[r²SCAN+rVV10] unsupported (01-11) film of hexagonal (P-3m1) La2O3, 6 cation layers thick, Miller-indexed on a 3.9 × 3.9 × 6.1 Å cell, 2×1 surface supercell, 3 × (1 O → 2 F) on each face per 55 Å² cell (remark: not checked against measurements): average bond length d_avg of surface F coordinated to 2 metal atoms = 2.37 Å, average Bader charge of 2-fold coordinated surface F = -0.80 e, average bond length d_avg of surface F coordinated to 3 metal atoms = 2.53 Å, average Bader charge of 3-fold coordinated surface F = -0.82 e, average bond length d_avg of surface F coordinated to 5 metal atoms = 2.71 Å, average Bader charge of 5-fold coordinated surface F = -0.83 e